Simulation summary

* hcp cobalt (No. 194), (0001) slab, 6.0 Å film: PET-OMat-S (machine-learned potential) specific surface energy 2.13 J/m² [lab value: Co (β (HCP), P63/mmc): mean surface energy 2.1 J/m²]
* cubic NbW2Mo (No. 225), (110) slab, 11.2 Å film: WC (remark: doubtful: it includes the strain energy of another functional's geometry) specific surface energy 3.22 J/m²
* orthorhombic BaZnSe2 (No. 62), (001) slab, 15.2 Å film: DFT-r2SCAN specific surface energy 0.55 J/m²
* orthorhombic Sc3Se2S (No. 71), (100) slab, 9.4 Å film: r²SCAN+SOC specific surface energy 0.99 J/m²
* BaZnOS (Pca21), (100) surface, 6.2 Å film: DFT-HSE06 specific surface energy 0.34 J/m²
* rhombohedral LaZnPS (No. 166), (11-20) slab, 4.3 Å film: HISS (remark: doubtful: it includes the strain energy of another functional's geometry) specific surface energy 0.51 J/m²
* tetragonal HfNiGe2 (No. 129), (100) slab, 5.7 Å film: HISS+SOC (remark: doubtful: it includes the strain energy of another functional's geometry) specific surface energy 1.94 J/m²
* tetragonal V3Cr (No. 123), (110) slab, 4.1 Å film: DFT-r2SCAN specific surface energy 2.91 J/m²
* Ag8Sb (I4/mmm), (110) surface, 12.3 Å film: WC (remark: doubtful: it includes the strain energy of another functional's geometry) specific surface energy 1.34 J/m²
* cubic CsInBr3 (No. 225), (110) slab, 8.0 Å film: DFT-r2SCAN specific surface energy 0.10 J/m²
* tetragonal VWGe4 (No. 123), (110) slab, 9.3 Å film: DFT-HSE06 (remark: doubtful: it includes the strain energy of another functional's geometry) specific surface energy 1.67 J/m²
* tetragonal Ir2AuZn3 (No. 123), (101) slab, 11.6 Å film: r²SCAN+SOC (remark: doubtful: it includes the strain energy of another functional's geometry) specific surface energy 1.89 J/m²